Calculated properties

Calculations on R3̄c GaF₃(101̄4) on P4̄m2 InGaP₂(100) [zincblende (110)] with r2SCAN+rVV10 with HSE06 band edges yield a valence band discontinuity ΔE_v (positive if higher in the film) of -5.95 eV and a conduction band discontinuity ΔE_c (positive if higher in the film) of 0.0351 eV.
With r2SCAN+rVV10, we obtain for R3̄m Pt₃Te₄(0001) with a P6/mmm LaZn₅(0001) overlayer an interfacial work of separation of 1.17 J/m², a shortest distance across the interface of 2.67 Å and a Φ(film) − Φ(substrate) of -1.03 eV.
Calculations on the Zn₀.₈₇₅Mg₀.₁₂₅S₀.₁₂₅Te₀.₈₇₅/Cd₀.₈₁₂₅Mg₀.₁₈₇₅S₀.₁₈₇₅Se₀.₈₁₂₅ heterojunction (substrate: ZnTe(001)) with HSE06 + SOC yield a conduction band discontinuity ΔE_c (positive if higher in the second layer) of -1.01 eV, a valence band discontinuity ΔE_v (positive if higher in the first layer) of 0.874 eV, a computed band gap of the first layer of 1.95 eV and a computed band gap of the second layer of 1.81 eV.
Calculations on Fm3̄m RbI(100) on R3̄m NaN₃(011̄2) with r2SCAN+rVV10 with HSE06 band edges yield a valence band discontinuity ΔE_v (positive if higher in the film) of 0.366 eV and a conduction band discontinuity ΔE_c (positive if higher in the film) of -0.264 eV.
With r²SCAN, we obtain for Ge1 Mn5 (No. 65) a cell volume per atom of 14.8 A^3/atom.
With r2SCAN+rVV10, we obtain for Pnma TiB(101) with a Pm3̄m RuAl(100) overlayer, lattice match 4 an interfacial work of separation of 6.63 J/m², a shortest distance across the interface of 2.31 Å and a Φ(film) − Φ(substrate) of 1.02 eV.
Calculations on Ir2HfSi (Pnma) with r²SCAN yield a magnetic moment of 0.00 Bohr magnetons per atom.
Calculations on Fm3̄m K₂Se(111) on Fm3̄m BaO(100) with r2SCAN+rVV10 with HSE06 band edges yield a valence band discontinuity ΔE_v (positive if higher in the film) of 0.119 eV and a conduction band discontinuity ΔE_c (positive if higher in the film) of -0.147 eV.
With r2SCAN+rVV10, we obtain for C2/c Bi2Ti4O11(20-1) on Fm-3m CaF2(111), fit 2 an interfacial work of separation of 0.458 J/m², a shortest distance across the interface of 2.12 Å and a potential step due to the interface dipole of 0.245 eV.
Calculations on Imm2 Cu2SnTe3(010) on P4/nmm PrOBr(001) with r2SCAN+rVV10 yield a shortest distance across the interface of 3.47 Å and a potential step due to the interface dipole of 0.0821 eV.
Calculations on the interface between Pt(111) and KCl(110) with r2SCAN+rVV10 with HSE06 band edges yield an n-type Schottky barrier of 3.42 eV.
Calculations on P2/c InTaO₄(010) with a Fm3̄m Ag(111) overlayer with r2SCAN+rVV10 (remark: this method failed a lab check: work of separation) yield an interfacial work of separation of 1.03 J/m².
With r2SCAN+rVV10, we obtain for P4/nmm SrTiN₂(001) with a P6₃/mcm Hf₅Ge₃(101̄0) overlayer a shortest distance across the interface of 2.11 Å and a potential step due to the interface dipole of 2.63 eV.
Calculations on Fd3̄m MgIn₂S₄(100) with a Fm3̄m Al(100) overlayer with r2SCAN+rVV10 yield a shortest distance across the interface of 2.31 Å and a potential step due to the interface dipole of -0.544 eV.
With r2SCAN+rVV10, we obtain for Fm3̄m Al(100) with a Fm3̄m YP(100) overlayer an interfacial work of separation of 1.29 J/m², a shortest distance across the interface of 2.43 Å and a Φ(film) − Φ(substrate) of -0.272 eV.
With r2SCAN+rVV10 with HSE06 band edges, we obtain for P4̄3n Ag₃PO₄(110) on Fm3̄m ZrO₂(110) a valence band discontinuity ΔE_v (positive if higher in the film) of 0.796 eV and a conduction band discontinuity ΔE_c (positive if higher in the film) of -2.43 eV.
Calculations on α-In₂Se₃ monolayer (tetrahedral In down) supported on Au(110) with r2SCAN+rVV10 yield a work per unit area to rigidly separate the interface of 0.634 J/m², a sheet-to-surface distance of 2.49 Å, a contact work function of 5.00 eV and a VL shift on addition of the two-dimensional layer of 0.660 eV.
With r2SCAN+rVV10, we obtain for P2₁/m TiS₃(101̄) with a Pbam Bi₂Al₄O₉(010) overlayer, lattice match 2 an interfacial work of separation of 0.199 J/m², a shortest distance across the interface of 3.03 Å and a potential step due to the interface dipole of -0.189 eV.
Calculations on amorphous SiO2/HfO2 with an oxide layer of 75% Ti and 25% Ge with r²SCAN (remark: a learned potential made the glass) yield a Vth change of -0.078 V, a thickness added by the inserted layer of 2.52 Å and a ΔE per cation vs. crystalline oxide of 0.253 eV.
With r2SCAN+rVV10, we obtain for I4₁/a NbO₂(101) with an Aea2 Si₂CN₄(100) overlayer an interfacial work of separation of 1.46 J/m², a shortest distance across the interface of 1.64 Å and a potential step due to the interface dipole of 1.60 eV.
With r2SCAN+rVV10, we obtain for P6₃/mmc Ti(101̄0) with a Pnma NiSi(001) overlayer an interfacial work of separation of 4.41 J/m², a shortest distance across the interface of 2.42 Å and a Φ(film) − Φ(substrate) of 0.680 eV.
Calculations on a vertical MoSeS/WTeS heterostructure of monolayers with r2SCAN+rVV10 with HSE06 band edges yield a conduction band discontinuity ΔE_c (positive if higher in the top layer) of 0.0356 eV.
Calculations on Ia-3 In2O3(100) on C2221 Y3TaO7(010) with r2SCAN+rVV10 with HSE06 band edges yield a valence band discontinuity ΔE_v (positive if higher in the film) of -0.540 eV and a conduction band discontinuity ΔE_c (positive if higher in the film) of -3.00 eV.
With r2SCAN+rVV10, we obtain for Pm3̄m BaSnO₃(100) with a Pm3̄m TlCl(110) overlayer an interfacial work of separation of 0.964 J/m², a shortest distance across the interface of 2.50 Å and a potential step due to the interface dipole of 0.199 eV.